DFT results

When Np2TcIr3P4 (space group P-4m2, No. 115) is calculated with r²SCAN, the average volume of neptunium atoms by Bader partitioning is 19.1 Å3, the average volume of technetium atoms by Bader partitioning is 15.8 Å3, the average volume of iridium atoms by Bader partitioning is 18.2 Å3 and the average volume of phosphorus atoms by Bader partitioning is 14.0 Å3.
When BaAlRuO6 (space group P312, No. 149) is calculated with r²SCAN, the average volume of barium atoms by Bader partitioning is 25.1 Å3, the average volume of aluminum atoms by Bader partitioning is 3.2 Å3, the average volume of ruthenium atoms by Bader partitioning is 9.1 Å3 and the average volume of oxygen atoms by Bader partitioning is 14.7 Å3.
When La2InGa3 (space group Fmmm, No. 69) is calculated with r²SCAN, the average volume of lanthanum atoms by Bader partitioning is 24.9 Å3, the average volume of indium atoms by Bader partitioning is 28.9 Å3 and the average volume of gallium atoms by Bader partitioning is 24.6 Å3.
When Ag2SeBr5 (space group Cmcm) is calculated with r2SCAN+rVV10, the average volume of silver atoms by Bader partitioning is 20.4 Å3, the average volume of selenium atoms by Bader partitioning is 18.5 Å3 and the average volume of bromine atoms by Bader partitioning is 33.0 Å3.
When Fe5RhPt4 (space group Pmmm, No. 47) is calculated with r²SCAN, the average volume of iron atoms by Bader partitioning is 10.0 Å3, the average volume of rhodium atoms by Bader partitioning is 15.9 Å3 and the average volume of platinum atoms by Bader partitioning is 18.0 Å3.
When Ba2Pt2GaSn3 (space group Cm, No. 8) is calculated with r²SCAN, the average volume of barium atoms by Bader partitioning is 28.2 Å3, the average volume of platinum atoms by Bader partitioning is 26.7 Å3, the average volume of gallium atoms by Bader partitioning is 20.7 Å3 and the average volume of tin atoms by Bader partitioning is 27.4 Å3.
We ran r²SCAN on Sc8OSe4S3 (space group R-3m, No. 166) and found that its average volume of scandium atoms by Bader partitioning is 11.1 Å3, its average volume of oxygen atoms by Bader partitioning is 15.1 Å3, its average volume of selenium atoms by Bader partitioning is 28.5 Å3 and its average volume of sulfur atoms by Bader partitioning is 24.2 Å3.
We ran r2SCAN+rVV10 on La3CBi (space group Pm-3m) and found that its average volume of lanthanum atoms by Bader partitioning is 25.1 Å3, its average volume of carbon atoms by Bader partitioning is 17.6 Å3 and its average volume of bismuth atoms by Bader partitioning is 47.8 Å3.
When Hf2MoIr (space group P4/mmm, No. 123) is calculated with r²SCAN, the average volume of hafnium atoms by Bader partitioning is 13.3 Å3, the average volume of molybdenum atoms by Bader partitioning is 19.6 Å3 and the average volume of iridium atoms by Bader partitioning is 23.9 Å3.
When C6H18HgMnN4Sb2Se5 (space group P-1) is calculated with r2SCAN+rVV10, the average volume of nitrogen atoms by Bader partitioning is 12.2 Å3, the average volume of hydrogen atoms by Bader partitioning is 5.5 Å3, the average volume of mercury atoms by Bader partitioning is 25.4 Å3, the average volume of manganese atoms by Bader partitioning is 12.9 Å3, the average volume of antimony atoms by Bader partitioning is 27.2 Å3 and the average volume of carbon atoms by Bader partitioning is 7.6 Å3.
We ran r²SCAN on BaCa6O(AsO4)4 (space group R-3m) and found that its average volume of barium atoms by Bader partitioning is 25.1 Å3, its average volume of calcium atoms by Bader partitioning is 11.9 Å3, its average volume of arsenic atoms by Bader partitioning is 7.7 Å3 and its average volume of oxygen atoms by Bader partitioning is 15.7 Å3.
We ran r²SCAN on MnRu4Ga3 (space group I4/mmm, No. 139) and found that its average volume of manganese atoms by Bader partitioning is 9.8 Å3, its average volume of ruthenium atoms by Bader partitioning is 16.1 Å3 and its average volume of gallium atoms by Bader partitioning is 10.9 Å3.
We ran r²SCAN on Y2Pt (space group Pnma, No. 62) and found that its average volume of yttrium atoms by Bader partitioning is 17.7 Å3 and its average volume of platinum atoms by Bader partitioning is 40.1 Å3.
We ran r²SCAN on Sr3LaAg4 (space group P4/mmm, No. 123) and found that its average volume of strontium atoms by Bader partitioning is 21.6 Å3, its average volume of lanthanum atoms by Bader partitioning is 24.8 Å3 and its average volume of silver atoms by Bader partitioning is 36.0 Å3.
When FrEuSiS4 (space group P212121) is calculated with r2SCAN+rVV10, the average volume of francium atoms by Bader partitioning is 42.9 Å3, the average volume of europium atoms by Bader partitioning is 18.0 Å3, the average volume of silicon atoms by Bader partitioning is 5.4 Å3 and the average volume of sulfur atoms by Bader partitioning is 32.3 Å3.
When EuPdTeO6 (space group P312) is calculated with r²SCAN, the average volume of europium atoms by Bader partitioning is 17.0 Å3, the average volume of palladium atoms by Bader partitioning is 11.9 Å3, the average volume of tellurium atoms by Bader partitioning is 8.6 Å3 and the average volume of oxygen atoms by Bader partitioning is 14.0 Å3.
We ran r²SCAN on NiRh2Zn3 (space group P-3m1) and found that its average volume of nickel atoms by Bader partitioning is 12.1 Å3, its average volume of rhodium atoms by Bader partitioning is 16.2 Å3 and its average volume of zinc atoms by Bader partitioning is 10.7 Å3.
We ran r2SCAN+U on AgNiPd2O6 (space group C2/m, No. 12) and found that its average volume of silver atoms by Bader partitioning is 20.8 Å3, its average volume of nickel atoms by Bader partitioning is 7.9 Å3, its average volume of palladium atoms by Bader partitioning is 11.2 Å3 and its average volume of oxygen atoms by Bader partitioning is 12.8 Å3.
When Ra3Ca2Si2N6 (space group C2/c, No. 15) is calculated with r²SCAN, the average volume of radium atoms by Bader partitioning is 28.7 Å3, the average volume of calcium atoms by Bader partitioning is 13.8 Å3, the average volume of silicon atoms by Bader partitioning is 3.6 Å3 and the average volume of nitrogen atoms by Bader partitioning is 19.2 Å3.
When Pr9Ga4 (space group I4/m, No. 87) is calculated with r²SCAN, the average volume of praseodymium atoms by Bader partitioning is 28.2 Å3 and the average volume of gallium atoms by Bader partitioning is 33.7 Å3.
We ran r²SCAN on SrCa2PdO5 (space group Immm, No. 71) and found that its average volume of strontium atoms by Bader partitioning is 17.6 Å3, its average volume of calcium atoms by Bader partitioning is 11.7 Å3, its average volume of palladium atoms by Bader partitioning is 10.1 Å3 and its average volume of oxygen atoms by Bader partitioning is 13.9 Å3.
When Rb2HgPo (space group Fm-3m) is calculated with r2SCAN+rVV10, the average volume of rubidium atoms by Bader partitioning is 29.0 Å3, the average volume of mercury atoms by Bader partitioning is 42.6 Å3 and the average volume of polonium atoms by Bader partitioning is 60.2 Å3.
When C16H12Br2CuN8 (space group P-1, No. 2) is calculated with r2SCAN+rVV10, the average volume of copper atoms by Bader partitioning is 14.9 Å3, the average volume of carbon atoms by Bader partitioning is 10.0 Å3, the average volume of nitrogen atoms by Bader partitioning is 14.4 Å3, the average volume of hydrogen atoms by Bader partitioning is 5.8 Å3 and the average volume of bromine atoms by Bader partitioning is 35.8 Å3.
When Hf2ZrNiPd3As4 (space group Pm, No. 6) is calculated with r²SCAN, the average volume of hafnium atoms by Bader partitioning is 13.8 Å3, the average volume of zirconium atoms by Bader partitioning is 13.8 Å3, the average volume of nickel atoms by Bader partitioning is 13.6 Å3, the average volume of palladium atoms by Bader partitioning is 18.3 Å3 and the average volume of arsenic atoms by Bader partitioning is 20.9 Å3.
We ran r2SCAN+rVV10 on Al4SnSe7 (space group Pmn21, No. 31) and found that its average volume of aluminum atoms by Bader partitioning is 6.2 Å3, its average volume of tin atoms by Bader partitioning is 32.4 Å3 and its average volume of selenium atoms by Bader partitioning is 37.4 Å3.
We ran r²SCAN on BiMg2IrO8 (space group Cmmm, No. 65) and found that its average volume of bismuth atoms by Bader partitioning is 13.2 Å3, its average volume of magnesium atoms by Bader partitioning is 4.7 Å3, its average volume of iridium atoms by Bader partitioning is 10.0 Å3 and its average volume of oxygen atoms by Bader partitioning is 13.3 Å3.
We ran r²SCAN on TiTa2W8 (space group C2/m, No. 12) and found that its average volume of titanium atoms by Bader partitioning is 9.6 Å3, its average volume of tantalum atoms by Bader partitioning is 14.7 Å3 and its average volume of tungsten atoms by Bader partitioning is 17.4 Å3.
When ScIr5Ga4 (space group P4/mmm, No. 123) is calculated with r²SCAN, the average volume of scandium atoms by Bader partitioning is 9.8 Å3, the average volume of iridium atoms by Bader partitioning is 19.1 Å3 and the average volume of gallium atoms by Bader partitioning is 9.8 Å3.
We ran r²SCAN on CaAuSn (space group Pnma, No. 62) and found that its average volume of calcium atoms by Bader partitioning is 14.3 Å3, its average volume of gold atoms by Bader partitioning is 30.2 Å3 and its average volume of tin atoms by Bader partitioning is 27.4 Å3.
We ran r²SCAN on K2NaPO4 (space group I-4, No. 82) and found that its average volume of potassium atoms by Bader partitioning is 19.8 Å3, its average volume of sodium atoms by Bader partitioning is 8.8 Å3, its average volume of phosphorus atoms by Bader partitioning is 2.9 Å3 and its average volume of oxygen atoms by Bader partitioning is 18.0 Å3.
We ran r²SCAN on CuSnP (space group P-6m2, No. 187) and found that its average volume of copper atoms by Bader partitioning is 13.7 Å3, its average volume of tin atoms by Bader partitioning is 22.6 Å3 and its average volume of phosphorus atoms by Bader partitioning is 20.5 Å3.
When RbLuGeS3 (space group P21/m, No. 11) is calculated with r2SCAN+rVV10, the average volume of rubidium atoms by Bader partitioning is 27.5 Å3, the average volume of lutetium atoms by Bader partitioning is 13.6 Å3, the average volume of germanium atoms by Bader partitioning is 17.6 Å3 and the average volume of sulfur atoms by Bader partitioning is 31.8 Å3.